At the r2SCAN+rVV10 level, KGe5As3P4 (space group #26) shows a formation energy from the elements of -0.14 eV per atom. According to r2SCAN+rVV10, SrTiCl6 (space group P42/m) has a formation energy from the elements of -2.27 eV per atom. At the r2SCAN meta-GGA level, LaNbO4 (lanthanum niobate) (space group #4) shows a high-frequency dielectric constant ε∞ (r2SCAN) of 4.97. According to r2SCAN, of the electrons alone, at long wavelengths, BeGaF5 (space group C2/c) has a birefringence Δn of 0.016 and a refraction index of 1.403. At the GGA-PBEsol level, LaPd3Be2 (space group P6/mmm) shows an average volume per atom of 15.2 A^3/atom. At the r2SCAN meta-GGA level, LiScZrAl3 (space group #166) (remark: the magnetic order is undecided) shows a magnetic moment per atom of 0.23 μ_B/atom. According to r2SCAN+rVV10, BaMg4Cd4 (space group #139) has a solar absorptance of a flat surface of 24 % and a plasmonic figure of merit −ε′/ε″ at 800 nm of 0.84. At the r2SCAN+rVV10 level, Pb7GeS8 (space group #198) shows an average volume per atom of 25.7 A^3/atom. According to r2SCAN meta-GGA, Rb5LiMoO6 (space group #115) (no spin) has a calculated lowest direct bandgap of 0.82 eV. According to r2SCAN meta-GGA, LiPtCuSi (space group #216) has an average volume per atom of 12.8 A^3/atom. At the r2SCAN+rVV10 level, Li5Hg2Bi (space group P4/mmm) shows an average volume per atom of 18.4 A^3/atom. According to HSE06 hybrid DFT, AgHg2AsCl2 (space group I-42d) has a calculated lowest direct bandgap of 1.84 eV. According to r2SCAN meta-GGA, HgZnGeS4 (space group #82) has a formation energy from the elements of -0.49 eV per atom. According to r2SCAN+rVV10, TlCuTe2 (space group I-42d) has an average volume per atom of 30.9 A^3/atom. According to r2SCAN+rVV10, Pd5TlSe (space group #123) has a density of 11.50 g/cm3, a formation energy ΔEcp relative to the most competing phases of 121 meV per atom, a cohesive energy (E_coh) of 4.05 eV per atom and a D(EF) of 0.51 per eV per atom. According to r2SCAN+rVV10, Ac2CdSe4 (space group #227) has a density of 6.07 g/cm3, a formation energy ΔEcp relative to the most competing phases of 167 meV per atom and a cohesive energy (E_coh) of 4.57 eV per atom. According to HSE06 hybrid DFT, LiSrN (space group #131) has a calculated lowest direct bandgap of 1.77 eV. According to r2SCAN meta-GGA, Ca3Ga2Si4 (space group P-62m) has a formation energy from the elements of -0.47 eV per atom. According to r2SCAN meta-GGA, MgPt (space group #198) has a magnetic moment per atom of 0.00 μ_B/atom. At the r2SCAN meta-GGA level, ScB2C2 (space group Pmc21) shows a formation energy from the elements of -0.44 eV per atom. At the r2SCAN meta-GGA level, BaZn5 (space group #63) shows an electrical resistivity at 300 K of 33.0 μΩ·cm. At the r2SCAN+rVV10 level, ZrTi2S6 (space group #12) shows a magnetic moment per atom of 0.00 μ_B/atom. According to r2SCAN with independent particles and G0W0's gap, Ba3SnH2 (space group Cmcm) (gap: G0W0, wavelength: 1064, thickness: 500) has an independent-particle electronic dielectric constant of 11.63. According to r2SCAN meta-GGA, Dy3GaS6 (space group #36) has a r2SCAN Boltzmann-transport lattice thermal conductivity κl along the best-conducting direction at 300 K of 3.82 W/m-K, a mean free path above which phonons carry half of the heat at 300 K (Boltzmann transport, r²SCAN) of 68.8 nm, an average LTC at 300 K excluding isotope scattering, from r2SCAN Boltzmann transport calculations of 3.34 W/m-K and a Γ_4ph/Γ_total of heat-carrying phonons at 300 K (r2SCAN, BTE) of 5 %. According to r2SCAN+rVV10, Y3IrBr3 (space group #11) has a plasma frequency ratio (largest/intermediate) of 1.9. According to HSE06 hybrid DFT, Li2AuBi (space group F-43m) has a calculated bandgap energy of 0.00 eV. At the r2SCAN meta-GGA level, BaSn2 (space group P-3m1) shows a plasmonic figure of merit −ε′/ε″ at 532 nm of 0.00, an optical reflectance for 532 nm light of 49 %, a luminous transmittance in daylight (10 nm film) of 21 % and a difference in %R between polarizations (λ = 532 nm) of 13 points. According to r2SCAN meta-GGA, ScPtP (space group #62) has a spectral bandwidth of optical hyperbolicity of 0.00 eV, a chroma C* of 2, a L* of 76, a CIELAB a* of -2, a b* value of 1 and a solar absorptance of a flat surface of 52 %. At the HSE06 hybrid DFT level, SbIO6 (space group #148) shows a calculated lowest direct bandgap of 2.98 eV. According to r2SCAN meta-GGA, B2 ScRh (space group Pm-3m) has a calculated bandgap energy of 0.00 eV. Experimentally, ScRh (Pm-3m) has a band gap of 0 eV (CsCl type, a metal, no gap). At the r2SCAN meta-GGA level, Lu6(BO3)4(CO3)2(C2O4) (space group #15) shows an average volume per atom of 12.9 A^3/atom. According to r2SCAN+rVV10, Mg(ClO2)2 (magnesium chlorite) (space group #68) has a formation energy from the elements of -0.73 eV per atom.